Task: estimate the TM result for TaNi4Cu (space group F-43m).
Answer: density of states within about 0.2 eV of the Fermi level 0.683 states/eV per atom

Q: What does MS2 give for Sc3ZrSb2 (space group P-4m2)?
A: The density of states within about 0.2 eV of the Fermi level is 0.791 states/eV per atom.

Q: What does DFT-LDA give for Ni₂Te (space group Cmcm, No. 63) (+0.5% (010) biaxial strain)?
A: The density of states within about 0.2 eV of the Fermi level is 1.151 states/eV per atom, the energy relative to the unstrained cell is 0.300 meV/atom and the mean in-plane stress, positive in tension is 0.552 GPa.

Task: estimate the r2SCAN meta-GGA result for AgCuAl (space group I4mm, No. 107) (remark: doubtful: it relaxed to a cell whose proportions differ from the given one's by over 8%).
Answer: density of states within about 0.2 eV of the Fermi level 0.227 states/eV per atom, mean Fermi velocity 11.87 10⁵ m/s, elastic constant C11 149.5 GPa, elastic constant C12 112.8 GPa, elastic constant C13 122.7 GPa and elastic constant C33 111.8 GPa

Q: What does DFT (PBEsol) give for Ti₂Rh (space group I4/mmm, No. 139) (+0.5% (100) biaxial strain)?
A: The density of states within about 0.2 eV of the Fermi level is 0.484 states/eV per atom, the mean Fermi velocity is 4.032 10⁵ m/s, the energy relative to the unstrained cell is 0.690 meV/atom and the mean in-plane stress, positive in tension is 1.492 GPa.

Q: What does HSE06 hybrid DFT give for NiAs-type ScTe (space group P63/mmc) (-2% biaxial strain in the (11-20) plane)?
A: The density of states within about 0.2 eV of the Fermi level is 0.511 states/eV per atom, the energy relative to the unstrained cell is 7.828 meV/atom and the mean in-plane stress, positive in tension is -2.544 GPa.

Task: estimate the r2SCAN meta-GGA result for ordered TaGe₀.₅Si₁.₅ (space group P4mm, No. 99).
Answer: density of states within about 0.2 eV of the Fermi level 0.257 states/eV per atom, Drude plasma energy (mean over directions) 5.703 eV, Drude plasma energy (in the basal plane) 6.098 eV, Drude plasma energy (along c) 4.817 eV, resistivity times mean free path, ρλ (mean over directions) 13.18 10⁻¹⁶ Ω m² and resistivity times mean free path, ρλ (in the basal plane) 11.80 10⁻¹⁶ Ω m²

Q: What does HSE06 hybrid DFT give for Sr2AgZn (space group P4/mmm)?
A: The density of states within about 0.2 eV of the Fermi level is 0.641 states/eV per atom.

Task: estimate the BEEF-vdW result for Ag₅In (space group R32, No. 155).
Answer: density of states within about 0.2 eV of the Fermi level 0.286 states/eV per atom

Q: What does DFT (PBEsol) give for hexagonal diamond tin (-1.5% (0001) biaxial strain, out-of-plane dimension fixed)?
A: The density of states within about 0.2 eV of the Fermi level is 0.057 states/eV per atom, the energy relative to the unstrained cell is 6.314 meV/atom and the mean in-plane stress, positive in tension is -1.704 GPa.

Q: What does r2SCAN+rVV10 give for FeNiP (space group P-62m)?
A: The density of states within about 0.2 eV of the Fermi level is 0.623 states/eV per atom, the spin polarisation near the Fermi level is -39.10 % and the largest spin moment on one atom is 2.324 μB.

Task: estimate the DFT (PBEsol) result for HfTa₂ (space group P6̄m2, No. 187).
Answer: density of states within about 0.2 eV of the Fermi level 1.127 states/eV per atom, mean Fermi velocity 3.632 10⁵ m/s, Drude plasma energy (mean over directions) 5.199 eV, Drude plasma energy (in the basal plane) 5.452 eV, Drude plasma energy (along c) 4.653 eV and resistivity times mean free path, ρλ (mean over directions) 8.310 10⁻¹⁶ Ω m²

Task: estimate the r2SCAN+D3(BJ) result for TiPt₂S₂Se₄ (space group P3m1, No. 156) (P = 1 GPa).
Answer: density of states within about 0.2 eV of the Fermi level 0.171 states/eV per atom

Q: What does MS2 give for HfNbAsP (space group P63mc) (on the lattice of HfZrAsP)?
A: The density of states within about 0.2 eV of the Fermi level is 0.471 states/eV per atom.

Task: estimate the optB86b-vdW result for Zr₃Ru (space group Immm, No. 71).
Answer: density of states within about 0.2 eV of the Fermi level 0.996 states/eV per atom and mean Fermi velocity 3.467 10⁵ m/s

Q: What does r2SCAN meta-GGA give for HgSnSTe (space group C2/m)?
A: The density of states within about 0.2 eV of the Fermi level is 0.302 states/eV per atom.

Q: What does optB88-vdW give for CuZnIn2 (space group P63/mmc)?
A: The density of states within about 0.2 eV of the Fermi level is 0.339 states/eV per atom.

Task: estimate the DFT-LDA result for LaAuSn (space group P6₃mc, No. 186) (remark: doubtful: the average over energy may be far from the value at the Fermi level itself, and can even change the other way).
Answer: density of states within about 0.2 eV of the Fermi level 0.268 states/eV per atom

Q: What does DFT (PBEsol) give for Cd₂Al (space group Cmmm, No. 65) (at the lattice parameters of Zn₂Al)?
A: The density of states within about 0.2 eV of the Fermi level is 0.283 states/eV per atom.

Task: estimate the r2SCAN meta-GGA result for HfIrCu₂ (space group P4/mmm, No. 123) (at the lattice parameters of HfIrRh₂).
Answer: density of states within about 0.2 eV of the Fermi level 0.676 states/eV per atom, mean Fermi velocity 3.746 10⁵ m/s, Drude plasma energy (mean over directions) 4.745 eV, Drude plasma energy (in the basal plane) 5.287 eV, Drude plasma energy (along c) 3.409 eV and resistivity times mean free path, ρλ (mean over directions) 10.31 10⁻¹⁶ Ω m²

Q: What does DFT-LDA give for ordered Hf₀.₅Ti₀.₅SeTe (space group P3m1, No. 156)?
A: The density of states within about 0.2 eV of the Fermi level is 0.360 states/eV per atom.

Q: What does r2SCAN-L give for ScNb3Zr2 (space group P-62m)?
A: The density of states within about 0.2 eV of the Fermi level is 1.253 states/eV per atom.

Task: estimate the DFT (PBEsol) result for TiWB₂ (space group Amm2, No. 38).
Answer: density of states within about 0.2 eV of the Fermi level 0.215 states/eV per atom, mean Fermi velocity 4.627 10⁵ m/s, Drude plasma energy (mean over directions) 3.790 eV and resistivity times mean free path, ρλ (mean over directions) 19.03 10⁻¹⁶ Ω m²

Q: What does DFT-LDA give for FeCuN (space group P4/nmm) (at 8 GPa)?
A: The density of states within about 0.2 eV of the Fermi level is 1.046 states/eV per atom, the spin polarisation near the Fermi level is -42.93 % and the largest spin moment on one atom is 1.893 μB.